Simulation summary

1. Cu1 Li1 Sc2 Se4 in I-42m: HSE06 hybrid DFT volume 25.4 Å³/atom
2. As2 Ga3 In1 P2 in P3m1, at 1 GPa: HSE06 hybrid DFT volume 22.7 Å³/atom